Y4ZnS2(012) in Cmcm, #63 by DFT-r2SCAN → surface energy 1.06 J/m2
Ag5Au4Zn2(10-2) in P2/m, #10 by DFT-r2SCAN → surface energy 0.91 J/m2
Mg2HgF6(10-11) in P-31m, #162 by DFT-r2SCAN → surface energy 0.55 J/m2
Cd2GeS4 in I-42m, (301) surface by DFT-r2SCAN → surface energy 0.37 J/m2
MgFe2Mo2O8Cl2(100) in C2/m, #12 by DFT-r2SCAN → surface energy 0.41 J/m2
CuHgInTe3 in Cc, (13-3) surface by r2SCAN+rVV10 → surface energy 0.41 J/m2
ScTi2O5(310) in C2/c, #15 by DFT-r2SCAN → surface energy 1.23 J/m2
Cd2Sn2SbP3(110) in C2, #5 by DFT-r2SCAN → surface energy 0.67 J/m2
Sc2Zr2O7(331) in Fd-3m, #227 by DFT-r2SCAN → surface energy 0.54 J/m2
ZnBe3Se4(110) in P-43m, #215 by DFT-r2SCAN → surface energy 0.50 J/m2
HoSeF(301) in Pnma, #62 by r2SCAN+rVV10 → surface energy 0.87 J/m2
Tc2Fe3Al3(010) in Immm, #71 by DFT-r2SCAN → surface energy 1.99 J/m2
YIr2Ga2(102) in P4/nmm, #129 by DFT-r2SCAN → surface energy 1.62 J/m2
VCo(211) in Pm-3m, #221 by DFT-r2SCAN → surface energy 3.04 J/m2
ScMn6Sn6 in P6/mmm, (10-11) surface by DFT-r2SCAN → surface energy 0.95 J/m2
Sc5Pb3(11-22) in P63/mcm, #193 by DFT-r2SCAN → surface energy 1.08 J/m2